Computed values

[revTPSS] epsilon-Ni3N: volume = 9.5 Å³/atom
[r²SCAN+U+rVV10] MgSc2O4 in Fd-3m, no spin: volume = 11.9 Å³/atom